Computed values

RPBE run on Nd2Ni2Sn (space group Immm), (001) surface finished: H adsorption energy (RPBE) = -0.32 eV, N adsorption energy (RPBE) = -0.91 eV, RPBE adsorption energy difference E_ads(H) − E_ads(N) = 0.60 eV
r2SCAN run on Sc2Zr2Mn3Fe3Ru2 (space group P-6m2) finished: E_f = -0.27 eV per atom